{"compound": "ThRu3C", "space_group": "Pm-3m", "method": "r2SCAN", "intraband plasma frequency [eV]": 4.75, "rms band velocity at the Fermi level [×10⁵ m/s]": 5.83, "ρ0λ product [×10⁻¹⁶ Ω m²]": 13.5}
{"compound": "W2Ir5Pt", "space_group": "Amm2", "method": "r2SCAN", "intraband plasma frequency [eV]": 4.09, "rms band velocity at the Fermi level [×10⁵ m/s]": 3.97, "ρ0λ product [×10⁻¹⁶ Ω m²]": 12.6, "smallest principal plasma frequency [eV]": 3.83, "ωp,max [eV]": 4.35, "resistivity × MFP along the best axis [×10⁻¹⁶ Ω m²]": 11.7}